First-principles data

Sr<sub>4</sub>Bi<sub>2</sub>Sb (space group I-42d), neutral V<sub>Sb</sub> center, 28-atom supercell by TM → density of states within about 0.4 eV of the Fermi level 0.450 states/eV per atom
3R-AgGaO<sub>2</sub>, Pd<sub>Ga</sub> center, 1-in-7 replacement by hybrid DFT (HSE06) (remark: doubtful: it includes the strain energy of another functional's geometry) → substitution energy 4.48 eV
TaVMo<sub>8</sub>Si<sub>6</sub> (space group C2), neutral vanadium antisite on the Si site (next to 8 Mo and 2 Si), 32-atom supercell by DFT (PBEsol) → density of states within about 0.4 eV of the Fermi level 0.686 states/eV per atom
Ba<sub>2</sub>Sr<sub>2</sub>TiCoO<sub>8</sub> (space group Amm2) by PET-OMat-S (machine-learned potential) → shear modulus (Hill average) 57.69 GPa, Young's modulus (Hill average) 145.3 GPa, highest zone-centre vibration of the computed cell 699.8 cm⁻¹, energy of mixing from Sr4TiCoO8 and Ba4TiCoO8 in the Cmmm structure 18.02 meV/atom, Poisson's ratio (Hill average) 0.260, longitudinal speed of sound in a polycrystal 5.618 km/s
AgAl (space group C2/m) by hybrid DFT (HSE06) → density of states within about 0.4 eV of the Fermi level 0.214 states/eV per atom
Pb<sub>7</sub>STe<sub>6</sub> (space group C2/m), Sn<sub>Pb</sub> center (site 4 of 4), 1-in-21 replacement by hybrid DFT (HSE06) → substitution energy 0.41 eV
Ag<sub>2</sub>CuIn<sub>4</sub> (space group C2/m), (110) surface plane, d<sub>slab</sub> = 4.1 Å by DFT (r2SCAN) → surface energy 0.76 J/m2
TiRu2Ge (space group Fm-3m) by DFT-LDA → calculated band gap 0.00 eV
Ti<sub>2</sub>Rh<sub>6</sub>B (space group Fm-3m), (111) surface plane, d<sub>slab</sub> = 18.0 Å by SCAN+rVV10 → work function 5.38 eV
SrIr<sub>2</sub>O<sub>6</sub> (space group P-31m), Rh<sub>Ir</sub> center, 1-in-6 replacement by DFT (r2SCAN) (remark: doubtful: two programs disagree under PBEsol) → net spin moment of the cell 4.119 μB
Cu<sub>2</sub>HgSiS<sub>3</sub>Se (space group Cm) by PET-OMat-S (machine-learned potential) → formation energy -0.36 eV/atom
CsKPdH<sub>4</sub> (space group I-4m2), neutral V<sub>H</sub> center, 56-atom supercell by PBEsol0 (remark: doubtful) → calculated widest gap near the Fermi level 2.221 eV
LiIrF6 (space group R-3), Na substituting for Li, 1 in 4 by MS0 → spin polarisation near the Fermi level -92.44 %, net spin moment of the cell 8 μB, largest spin moment on one atom 1.312 μB
Mo<sub>2</sub>W<sub>2</sub>Cr<sub>9</sub> (space group R3m) by optB88-vdW (remark: doubtful: it includes the strain energy of another functional's geometry) → energy of mixing from W4Cr9 and Mo4Cr9 in the R-3m structure 0.339 meV/atom
Fe<sub>3</sub>PtNi<sub>8</sub> (space group P2/m), neutral Fe<sub>Ni</sub> center (site 5 of 5), 24-atom supercell by DFT (PBEsol) → density of states within about 0.4 eV of the Fermi level 0.861 states/eV per atom, spin polarisation near the Fermi level -52.39 %, net spin moment of the cell 29.79 μB, largest spin moment on one atom 2.889 μB
Mg<sub>2</sub>ScPd (space group Cmcm), Ca<sub>Mg</sub> center, 1-in-12 replacement by r2SCAN+rVV10+SOC → density of states within about 0.4 eV of the Fermi level 0.627 states/eV per atom
Mg<sub>2</sub>Pt<sub>4</sub>Pd<sub>2</sub>B (space group I4/mmm) by r2SCAN+rVV10 → density of states within about 0.2 eV of the Fermi level 0.450 states/eV per atom
Hf<sub>3</sub>Ge<sub>2</sub> (space group P4/mbm), Mn<sub>Ge</sub> center, 1-in-12 replacement by hybrid DFT (HSE06) → density of states within about 0.4 eV of the Fermi level 0.495 states/eV per atom, spin polarisation near the Fermi level 7.62 %, largest spin moment on one atom 3.890 μB
Mg<sub>2</sub>TiAu<sub>3</sub> (space group P4/mmm), (110) surface plane, d<sub>slab</sub> = 4.5 Å by DFT (r2SCAN) → work function 3.98 eV
PbSnTe2 (space group Amm2) by rSCAN → calculated smallest direct gap 0.969 eV
NaLi<sub>2</sub>Rh<sub>3</sub>S<sub>6</sub> (space group R-3) by DFT (r2SCAN) → bulk modulus 75 GPa
TiFe4Au (space group F-43m), neutral Ti vacancy, 24-atom cell by DFT (r2SCAN) (remark: doubtful) → density of states within about 0.4 eV of the Fermi level 0.584 states/eV per atom, spin polarisation near the Fermi level -60.80 %, net spin moment of the cell 38.16 μB, largest spin moment on one atom 2.764 μB
BaAl<sub>2</sub>Ge<sub>2</sub> (space group Fmmm) by DFT (PBEsol) → lattice constant a 6.049 Å, lattice constant b 6.059 Å, lattice constant c 12.36 Å, density 4.934 g/cm³, mean distance to the nearest neighbour 2.770 Å, mean distance from Ba to its 16 nearest neighbours 3.592 Å
Mg<sub>2</sub>PdBi (space group P4/mmm) by r2SCAN-L (remark: doubtful) → mean Fermi velocity 8.178 10⁵ m/s